r2SCAN, of the electrons alone, at long wavelengths run on SrPbO3 (space group R3c) finished: refractive index = 2.397, birefringence = 0.010
r2SCAN, of the electrons alone, at long wavelengths run on Na2HgSnS4 (space group I-42m) finished: refractive index = 2.155, birefringence = 0.307
r2SCAN, of the electrons alone, at long wavelengths run on ErTaO4 (space group P2/c) finished: refractive index = 2.080, birefringence = 0.082
r2SCAN, of the electrons alone, at long wavelengths run on Al1 O4 Ta1 (space group #109) finished: refractive index = 2.076, birefringence = 0.027
r2SCAN, of the electrons alone, at long wavelengths run on La2 O10 Sr1 Ti3 (space group #63) finished: refractive index = 2.224, birefringence = 0.124
r2SCAN, of the electrons alone, at long wavelengths run on O7 P1 V1 Zr1 (space group #148) finished: refractive index = 1.847, birefringence = 0.008
r2SCAN, of the electrons alone, at long wavelengths run on RbOsReO8 (space group I-4) finished: refractive index = 1.533, birefringence = 0.052
r2SCAN, of the electrons alone, at long wavelengths run on Cu1 In3 Ir2 S8 (space group #44) finished: refractive index = 3.047, birefringence = 0.144